Calculations on ScZr$_{2}$C$_{2}$N (space group #71) with r2SCAN yield an energy of formation of -1.30 eV/atom.
Calculations on TaNCl$_{2}$ (space group #12) with r2SCAN+rVV10 yield an energy of formation of -1.46 eV/atom.
Calculations on the rhodium iridium phosphide RhIrP (space group #216) with r2SCAN yield an energy of formation of -0.67 eV/atom.
With r2SCAN, we obtain for Mn$_{2}$FeRh$_{2}$Pd$_{2}$Pb (space group #59) an energy of formation of -0.29 eV/atom.
With r2SCAN, we obtain for the copper vanadium oxide CuVO$_{3}$ (space group #62) an energy of formation of -1.86 eV/atom.
With r2SCAN, we obtain for ordered CoGe$_{0.25}$Si$_{1.75}$ (space group #215) an energy of formation of -0.34 eV/atom.
With r2SCAN, we obtain for Cs$_{2}$Ta$_{3}$IO$_{12}$ (space group #212) an energy of formation of -2.37 eV/atom.
With vdW-DF-cx, we obtain for LiSmSi (space group P4/nmm) an energy of formation of -0.55 eV/atom.
With r2SCAN, we obtain for the lithium actinium nitride Li$_{3}$AcN$_{2}$ (space group #206) an energy of formation of -0.71 eV/atom.
With r2SCAN, we obtain for NaCa2SmS4 (space group Cmmm) an energy of formation of -2.29 eV/atom.
With r2SCAN+rVV10, we obtain for ordered GaSb$_{0.5}$As$_{0.5}$ (space group #33) an energy of formation of -0.30 eV/atom.
Calculations on the aluminum telluride AlTe (space group #12) with r2SCAN+rVV10 yield an energy of formation of -0.37 eV/atom.